NbHfSr2O6 in No. 123; SCAN (remark: doubtful: it includes the strain energy of another functional's geometry); formation enthalpy -3.43 eV atom⁻¹
Fe2OTe, sheet; DFT (PBEsol) (remark: doubtful: the cells may differ in a second way, such as a distortion that only some of them made, so their differences needn't come from the stated change); formation enthalpy -0.36 eV atom⁻¹
PbRb2O3 in No. 63; DFT (PBEsol); formation enthalpy -1.26 eV atom⁻¹
Au3CsSe2 in No. 164; DFT (PBE); formation enthalpy -0.50 eV atom⁻¹
MnCoPt2O6 in Cmmm; PBE+U; formation enthalpy -1.25 eV atom⁻¹
VBiO3 in No. 160; DFT (PBEsol) (remark: doubtful: it includes the strain energy of another functional's geometry); formation enthalpy -1.76 eV atom⁻¹
ZrSb2O in No. 65; DFT (PBEsol); formation enthalpy -0.74 eV atom⁻¹
LaYAl2O6 in R32; LAK; formation enthalpy -3.63 eV atom⁻¹